| crystal | symmetry | system | functional | remark | result |
|---|---|---|---|---|---|
| wurtzite aluminium nitride | P6$_{3}$mc | mercury at the aluminum position (Hg$_{Al}$), charge 0, spin 1/2, about C3v symmetry, nucleus: N with 4 Al at 1.89 Å, 2.86 Å from the atom with the most spin, mean of 3 alike | r²SCAN on HSE06 geometries | in a test radical the isotropic part was over 25% off the all-electron value | isotropic ¹⁴N hfcc 3.69 MHz; ¹⁴N dipolar HFCC A$_{dip}$ (A∥ = A$_{iso}$ + 2A_dip) 2.23 MHz |
| reaction HfCpNCl2* → HfNCl2* + (Cp)* on Hf/N-terminated HfN(100) | - | - | r²SCAN+rVV10//rev-vdW-DF2 | the same calculation in rev-vdW-DF2 missed its lab check; the saddle is mainly another motion than the bond's breaking | E$_{a}$ from the adsorbed reactant 2.00 eV |